Calculated properties

transition-state theory on rev-vdW-DF2//r²SCAN+rVV10 run on α-cristobalite SiO2(101) with 4.9 single silanols per nm², reaction O-Fe(acac)2* + H2O → O-Fe(OH)(acac)* + Hacac (co-reactant's ligand exchange; following O-H* + Fe(acac)3 → O-Fe(acac)2* + Hacac; the grafted Fe is bonded to one O of the surface), 1.63 nm² cell (remark: r2SCAN+rVV10 missed its lab check on barriers; a higher saddle may lie on the way; a lower path may exist; the products lie above the transition state) finished: lg(r/s⁻¹) per free surface site, gas → TS, 1 Torr, 100 °C = 0.6, lg(r/s⁻¹) per free surface site, gas → TS, 1 Torr, 200 °C = 0.7, lg(r/s⁻¹) per free surface site, gas → TS, 1 Torr, 300 °C = 0.8, lg(r/s⁻¹) per free surface site, gas → TS, 1 Torr, 400 °C = 0.9, log10(k/s⁻¹) from the adsorbed state at 100 °C = 2.3, log10(k/s⁻¹) from the adsorbed state at 200 °C = 4.4
DFT-HSE06 run on an O vacancy near the interface of amorphous SiO2 on β-Ga2O3(-201), 1.7 Å into the β-Ga2O3 from interface 2, at a site bonded to 3 Ga (remark: one site in one model; shallow levels aren't counted; a nearby site is lower; a lower state of another sort isn't counted) finished: thermodynamically stable charge state with Fermi level at the valence band edge of β-Ga2O3 = 2 e, stable charge with the Fermi level at the CBM of β-Ga2O3 = 0.00 e
optB86b-vdW on r²SCAN geometries run on Ta2N in P-31m, dissolved Ir, rich limits set by the pure elements or spontaneous vacancies, ignoring other compounds (remark: the same calculation in r2SCAN missed its lab check) finished: activation energy for Ta-vacancy-mediated diffusion at equilibrium under Ta-rich conditions, referenced to the most stable site = 5.39 eV, activation energy for Ta-vacancy-mediated diffusion at equilibrium under N-rich conditions, referenced to the most stable site = 3.84 eV
r²SCAN+rVV10 on rev-vdW-DF2 geometries run on adsorbate-free AlN(10-10), ordered monolayer of the carboxylic acid C13H10O2 (R-COOH → RCOO* + H*, R = biphenyl-4-yl, H* on a surface anion), molecules packed at 4.32 per nm², 2 to a cell (remark: not checked against measurements) finished: grafting energy per molecule from the vapour onto the ungrafted surface (favourable when negative) = -4.98 eV
DFT-PBEsol run on bare Ir(111), band of the antisymmetric deformation of CH3 bonded to Si (6 modes per cell) at the reacting site after the step SiHMe3 → SiMe3* + H*, 1.0 nm² cell (remark: not checked against measurements; the product may have lower forms) finished: infrared intensity I⊥ (per cell, field perpendicular to the surface plane) = 3.9 km/mol
r²SCAN+rVV10 run on monoclinic ZrO2(-111) ALD starting surface with 4.5 bridging hydroxyls (OH) per nm², reaction O-H* + TaCl5 → O-TaCl4* + HCl (first ligand exchange), 1.33 nm² surface cell (remark: not checked against measurements; a more strongly bound state lies off this path) finished: E_ads of the unreacted molecule (negative = bound) = -2.70 eV
r²SCAN on r²SCAN+rVV10 geometries run on unsupported (101) nanosheet comprising 8 cationic layers of orthorhombic Pca21-Hf0.5Zr0.5O2, polar axis: c, ordering: alternate Hf and Zr planes, cell area: 37 Å², adsorbed per face: 3 H2O/cell, positive-to-negative face transfer: 1 H⁺/cell (remark: not checked against measurements; the bare film is only metastable) finished: energy change per cell on H2O uptake, relative to the bare film (negative if favourable) = -9.647 eV
DFT-r2SCAN run on amorphous oxide with a metal composition of In:Ga:Zn = 3:2:1, O atom (bonded to 2 In and 1 Ga; 3.17 Å from the defect) at interstitial H (charge +1; as a hydroxyl; nearest metals Ga at 2.2 Å, Ga at 2.4 Å, Zn at 2.5 Å, In at 3.0 Å and In at 3.0 Å) (remark: such values missed their lab check; a learned potential made the glass) finished: oxygen-17 quadrupolar coupling C_Q = 3.82 MHz, electric-field-gradient (EFG) asymmetry η = 0.37
DFT-r2SCAN run on IrAl3 in P63/mmc, isolated [0001] nanowire with a diameter of 0.63 nm, made, wire stoichiometry Al12Ir4, 16-atom 1D unit cell, alternative spin state, summed moment 0.3 μB/cell, max. local moment 0.12 μB (remark: partly reconstructed from the ideal cut) finished: energy per 16-atom cell relative to the nonmagnetic state = -0.007 eV
r²SCAN+rVV10 run on hydroxylated monoclinic HfO2(-111) slab carrying 2.3 bridging and 2.3 terminal OH groups per square nanometer, band of the Hf-O stretch of OH bonded to Hf and Ru (one mode per cell) at the reacting site after the step O-H* + Ru(EtCp)(dmpd) → O-Ru(EtCp)* + Hdmpd (dmpd = 2,4-dimethylpentadienyl), cell area 1.3 nm² (remark: not checked against measurements; the product may have lower forms) finished: infrared intensity I⊥ (per cell, field perpendicular to the surface plane) = 0.5 km/mol
CCSD(T)//ωB97X-D3(BJ) run on the gas-phase ion-pair formation e⁻ + GaBr3(SMe2) → GaBr2(SMe2)⁺ + Br⁻ + e⁻ (remark: not checked against measurements) finished: 0 K thermochemical threshold energy = 6.88 eV
rev-vdW-DF2 run on (CH3)3CNH2(ads) → CH3C(CH2)(CH3)NH2(ads) + H(ads) on Ru(0001) at a CH2CHCH2 precoverage of 2.9 nm⁻², surface cell area 1.02 nm² (remark: this method missed its lab check on clean surfaces' barriers) finished: barrier height from the adsorbed reactant to the transition state = 0.69 eV, transition-state destabilisation relative to the clean surface, both energies referenced to the gas (positive = less stable) = 0.57 eV